{"formula": "sapphire (alumina)", "case": "lanthanum replacing aluminum (La_{Al}), charge 0, atom: Al with 6 O at 1.89 to 1.94 Å, 3.1 Å from the defect", "xc": "r2SCAN ΔSCF", "remark": "such values missed their lab check, which had only other elements", "EB(Al 2p) − EB(Al 2p, perfect crystal) [eV]": -0.25, "initial-state contribution to the Al 2p core-level shift relative to the perfect crystal [eV]": -0.23, "final-state term of the Al 2p CLS (referenced to the defect-free bulk) [eV]": -0.02}